{"compound": "tricarbonyl(1,3-cyclohexadiene)ruthenium adsorbed on dried amorphous SiO2, with strained, exposed Si and 1.4 free OH per nm²", "system": "molecularly adsorbed at 0.69 per nm²", "method": "r2SCAN+rVV10", "remark": "this method missed its lab check; one small patch, and a learned potential made the glass; the surface is metastable, as it has a lower form", "energy of adsorption, negative when adsorption is favorable [eV]": -0.77}
{"compound": "CHCCHCHCCH on W(110)", "method": "optB88-vdW//rev-vdW-DF2", "remark": "the same calculation in rev-vdW-DF2 missed its lab check", "Ead (negative = bound) [eV]": -8.24, "reaction energy of formation from gaseous CH4 and gaseous H2 [eV]": 3.00}
{"compound": "atomic F adsorbed on Si(100)-(2×1), with one Cl on each dimer atom", "system": "coverage 0.85 per nm²", "method": "HSE06-D3//r2SCAN+rVV10", "remark": "not checked against measurements; a bond of the surface opens", "energy of adsorption, negative when adsorption is favorable [eV]": -3.57, "adsorption energy with respect to 1/2 F2(g) [eV]": -2.80}
{"compound": "CH3C(NH)NH2 on Co(0001)", "method": "r2SCAN+rVV10//rev-vdW-DF2", "remark": "the same calculation in rev-vdW-DF2 missed its lab check", "Ead (negative = bound) [eV]": -1.64, "formation energy referenced to gas-phase CH4, NH3 and H2 [eV]": 1.54}
{"compound": "EtCOOH adsorbed on 4H-SiC(0001), with one OH on each top Si atom", "system": "molecularly adsorbed at 1.02 per nm²", "method": "RPBE-D3//r2SCAN+rVV10", "remark": "not checked against measurements; an idealized termination", "energy of adsorption, negative when adsorption is favorable [eV]": -0.52}
{"compound": "SiF3N(CH3)2 adsorbed on Si-terminated TaSi2(10-12)", "method": "optB88-vdW//rev-vdW-DF2", "remark": "the same calculation in rev-vdW-DF2 missed its lab check", "Ead (negative = bound) [eV]": -0.67, "E_form relative to CH4, NH3, SiH4, HF and H2 gases [eV]": -3.45}
{"compound": "TaCl5 adsorbed on Si0.5Ge0.5(100) with OH on the Si and H on the Ge of each dimer, on alternate sides of the row", "system": "molecularly adsorbed at 0.82 per nm²", "method": "RPBE-D3//r2SCAN+rVV10", "remark": "not checked against measurements; one random arrangement of the alloy", "energy of adsorption, negative when adsorption is favorable [eV]": -1.17}
{"compound": "atomic N adsorbed on hydroxylated monoclinic HfO2(001), with 7.6 bridging OH per nm²", "system": "areal density of adsorbates: 0.95 nm⁻²", "method": "RPBE-D3//r2SCAN+rVV10", "remark": "not checked against measurements; a bond of the surface opens", "energy of adsorption, negative when adsorption is favorable [eV]": -1.65, "adsorption energy with respect to 1/2 N2(g) [eV]": 3.41}
{"compound": "BH2OC(CH3)(CHC(CH3)(O)) adsorbed on the Ru(10-15) surface", "method": "r2SCAN+rVV10//rev-vdW-DF2", "remark": "the same calculation in rev-vdW-DF2 missed its lab check", "Ead (negative = bound) [eV]": -3.61, "formation energy ΔEf with respect to gaseous BH3, H2O, CH4 and H2 [eV]": 0.64}
{"compound": "N2 surface species on an WSi2(112) slab (tetragonal, Si-terminated)", "method": "r2SCAN+rVV10//rev-vdW-DF2", "remark": "the same calculation in rev-vdW-DF2 missed its lab check", "Ead (negative = bound) [eV]": -0.13, "reaction energy of formation from gaseous NH3 and gaseous H2 [eV]": 1.86}
{"compound": "CO2/a-InGaZnO4 with 6.9 surface OH groups per nm²", "system": "molecularly adsorbed at 0.86 per nm²", "method": "r2SCAN+rVV10", "remark": "not checked against measurements; one small patch, and a learned potential made the glass; the surface is metastable, as it has a lower form; at best metastable, as a reacted form is lower in r2SCAN+rVV10; a bond of the surface opens", "energy of adsorption, negative when adsorption is favorable [eV]": -0.86}
{"compound": "SiMe3(OMe) adsorbed on fluorinated α-Al2O3(0001), with 15.3 bridging F per nm²", "system": "molecularly adsorbed at 0.73 per nm²", "method": "RPA@PBEsol//r2SCAN+rVV10", "remark": "not checked against measurements", "energy of adsorption, negative when adsorption is favorable [eV]": -0.26}